DFT results

Cs₂KInF₄ (Cm) was studied in PET-MAD-S 1.6+D3(BJ) (machine-learned potential), where its transverse speed of sound in a polycrystal equals 1.365 km/s and its elastic Debye temperature equals 157.5 K.
Within HSE12s, Au₄Ag₇ (P-6m2) is found to have a density of states within about 0.4 eV of the Fermi level of 0.235 states/eV per atom.
Zn substituting for Ga (5-fold site) in ScPdGa4 (P21/m) (1 in 16) was studied in r2SCAN+SOC, where its density of states within about 0.4 eV of the Fermi level equals 0.282 states/eV per atom.
Within DFT-PBEsol, Ni₃CuAl₂(100) surface (Cmmm) (thickness t = 3.5 Å) is found to have a density of states within about 0.2 eV of the Fermi level of 0.775 states/eV per atom.
Within DFT (r2SCAN), W6Nb3Mo3Pt4 (Fmm2) (remark: doubtful: it includes the strain energy of another functional's geometry) is found to have a formation energy of -0.06 eV/atom.
The (100) surface of Mn3Pd7 (C2/m) (20.3 Å film) was studied in DFT (r2SCAN) (remark: not the ground state; doubtful: it includes the strain energy of another functional's geometry), where its surface energy equals 1.63 J/m2.
Sr₄SbBr₅ (C2/m) was studied in DFT (r2SCAN), where its lattice constant a equals 19.62 Å, its lattice constant b equals 4.648 Å, its lattice constant c equals 8.942 Å, its density equals 3.744 g/cm³, its mean distance to the nearest neighbour equals 3.126 Å and its β of the conventional cell equals 108.6 °.
Within DFT (LDA), the (10-10) surface of Co3Si2 (P-3m1) (9.7 Å film) is found to have a density of states within about 0.2 eV of the Fermi level of 0.786 states/eV per atom.
A neutral tantalum vacancy defect (site 1 of 2) in HfTa₄VC₄ (P2/m) (30-atom cell, μ_i = μ_i(pure element)) was studied in MACE-MPA-0 (machine-learned potential), where its formation energy equals 4.71 eV.
Cobalt at the tungsten position in tetragonal WO₃ (P4/ncc) (on 1 of 8 sublattice sites) was studied in hybrid DFT (HSE06), where its calculated widest gap near the Fermi level equals 1.448 eV, its calculated gap between filled and empty levels equals 1.448 eV, its net spin moment of the cell equals 3 μB and its largest spin moment on one atom equals 0.899 μB. Measurements on undoped WO3 (phase not stated) find a band gap of 2.8 eV (orthorhombic).
W₂Rh₃Zn (P4/mmm) was studied in HSEsol, where its density of states within about 0.2 eV of the Fermi level equals 0.406 states/eV per atom.
Within MACE-MPA-0 (machine-learned potential), NaLiPdZnO₄ (P2/m) is found to have a shear modulus (Hill average) of 38.18 GPa, a Young's modulus (Hill average) of 99.80 GPa, a highest zone-centre vibration of the computed cell of 476.5 cm⁻¹, a Poisson's ratio (Hill average) of 0.307, a longitudinal speed of sound in a polycrystal of 5.183 km/s and a transverse speed of sound in a polycrystal of 2.736 km/s.
Within HSEsol, ScAlN₂(100) surface (P4/nmm) (thickness t = 12.3 Å) is found to have a calculated band gap of 1.77 eV.
Within DFT (r2SCAN), silver at the tin position (10-fold site) in Pt₂Sn₃ (P6₃/mmc) (x_Ag = 5.56%) is found to have a density of states within about 0.4 eV of the Fermi level of 0.310 states/eV per atom.
Within DFT-PBEsol, Fe₅Zn(010) surface (Cmmm) (thickness t = 5.9 Å) is found to have a mean distance to the nearest neighbour of 2.426 Å, a distance between the film's outermost nuclei of 4.117 Å and a shortest distance between two atoms of 2.399 Å.
Within optB86b-vdW, Mg14GaSn (P-6m2) is found to have a density of states within about 0.4 eV of the Fermi level of 0.418 states/eV per atom.